compound & case & theory & remark & result \\
\hline
pre-reactive complex of the abstraction Ta(CH$_3$)$_3$Cl$_2$ + CH$_3$ → Ta(CH$_2$)(CH$_3$)$_2$Cl$_2$ + CH$_4$ in the gas phase & doublet & r²SCAN-D4//ωB97X-D3(BJ) & not checked against measurements & ΔH_298 with respect to the isolated reactants 0.3 kJ/mol \\
reaction Ru(cymene)(chd)* → Ru(chd)* + cymene* on Ru(0001) precovered with 5.0 H per nm² & 1.59 nm² cell, chd: 1,3-cyclohexadiene, cymene: p-cymene & harmonic transition-state theory on r²SCAN+rVV10//rev-vdW-DF2 & the same calculation in rev-vdW-DF2 missed its lab check on clean surfaces' barriers; the search may have missed a lower arrangement of the layer; DFT didn't follow the whole path; may be too fast, as any rise to the separated fragments isn't counted & log10 of the rate constant of the forward reaction in s⁻¹ at 200 °C 2.0; log10 of the rate constant of the forward reaction in s⁻¹ at 300 °C 3.9; log10 of the rate constant of the forward reaction in s⁻¹ at 400 °C 5.3 \\